Computed values

Calculations on BGa3Al3Sb7 [R3m, #160] with PET-OMat-S+D3(BJ) (machine-learned potential) yield a formation energy per atom of 0.07 eV/atom.